With r2SCAN, we obtain for an O atom (bonded to 1 In, 1 Ga and 1 Zn; 3.38 Å from the defect) at an O vacancy (charge 0; the missing O was bonded to 1 In and 2 Ga; nearest metals Ga at 1.9 Å, In at 2.2 Å, Ga at 3.0 Å, In at 3.0 Å and Zn at 3.5 Å) in glassy InGaZnO4 (remark: such values missed their lab check; a learned potential made the glass; includes a lasting rearrangement of the glass; the sign means little, as η is near 1) a ¹⁷O C_Q of -4.56 MHz and a quadrupolar asymmetry parameter η_Q of 0.98.